| formula | case | method | remark | result |
|---|---|---|---|---|
| CuAlS2 (110) [I-42d] on a ScTaO4 (110) [P2/c] substrate | - | r2SCAN+rVV10 with HSE06 band edges | - | valence band offset (film relative to the substrate) 2.75 eV; conduction band offset (film relative to the substrate) 0.10 eV |
| amorphous Si0.7Hf0.3O1.22N0.52 on Si | - | r²SCAN | a learned potential made the glass; this method failed its lab check | dielectric film density 4.451 g/cm^3; insulator ε_∞ 3.171 |
| Cr (110) [Im-3m]/CdSiAs2 (101) [I-42d] Schottky contact | - | r2SCAN+rVV10 with HSE06 band edges | this method failed a lab check: a barrier's change between two metals on one substrate | E_c − E_F at the interface 0.97 eV; E_F − E_v at the interface 0.49 eV |
| P4/nmm WO3(001) on P-421m AgYTe2(001) | - | r2SCAN+rVV10 | - | interface separation energy 0.90 J/m²; shortest nearest-neighbour distance across the interface 2.37 angstrom; interface dipole potential 1.91 eV |
| CoSi2/Si(001) contact with the sevenfold interface structure and Ga dopant atoms on interfacial Si sites | 0.84×10¹⁴ per cm² | r²SCAN | another sort of site lies lower; a nearly equal site gives another shift; the contact is strongly strained; an idealized interface; this method failed its lab check | ΔE_seg (bulk Si → interface) -0.47 eV; impurity segregation energy (interface minus bulk CoSi2) -0.43 eV |
| AuCu contact to Si (001) | - | r2SCAN with HSE06 band edges | this method failed its lab check | E_c − E_F at the interface 0.64 eV; E_F − E_v at the interface 0.48 eV |
| CuCl (110) [F-43m] on top of ZnS (110) [F-43m] | - | r2SCAN+rVV10 | - | interface separation work (W_sep) 0.87 J/m²; smallest atom-to-atom distance between the two slabs 2.18 angstrom; interface dipole energy -0.02 eV |
| I4/mcm Fe2B(001) on Pnma HfSi(210) | - | r2SCAN+rVV10 | - | interface separation energy 3.45 J/m²; shortest nearest-neighbour distance across the interface 2.15 angstrom; V_CPD 1.28 eV |
| monolayer W0.75Mo0.25Te2 stacked on monolayer In2Se3-oct | - | r2SCAN+rVV10 with HSE06 band edges | unreliable, as it has next to no gap; this method failed a lab check: barrier for holes | valence band offset (bottom layer relative to the top layer) -1.773 eV |
| Pd2Ge (10-10) [P-62m] on top of SrZrN2 (10-14) [R-3m] | - | r2SCAN+rVV10 | this method failed a lab check: work of separation | interface separation energy 1.93 J/m² |
| ZrN (100) [Fm-3m] on top of Sc3InN (100) [Pm-3m] | - | r2SCAN+rVV10 | - | interface separation energy 3.68 J/m²; shortest nearest-neighbour distance across the interface 2.25 angstrom; V_CPD -1.31 eV |
| Ni2Si (101) [Pnma] on top of CsO (010) [Immm] | - | r2SCAN+rVV10 | this method failed a lab check: work of separation | interface separation energy 1.29 J/m² |
| Bi_Si at the MoSi2(110)/Si(111) interface | 1.95×10¹⁴ per cm² | r²SCAN | a lone dopant may differ; an idealized interface; this method failed its lab check | n-type SBH 0.19 eV; barrier height for hole injection from the contact 0.59 eV |
| CdSe (110) [F-43m] on a CuInTe2 (110) [I-42d] substrate | - | r2SCAN+rVV10 | - | valence band offset (film relative to the substrate) -1.21 eV |
| LaSb (100) [Fm-3m] on top of CaF2 (111) [Fm-3m] | - | r2SCAN+rVV10 | - | shortest nearest-neighbour distance across the interface 2.48 angstrom; interface dipole potential 0.85 eV |
| P-31m CdAs2O6(10-12) on P4/nmm ThOTe(001) | - | r2SCAN+rVV10 | - | interface separation energy 0.50 J/m²; shortest nearest-neighbour distance across the interface 2.37 angstrom; interface dipole potential 0.19 eV |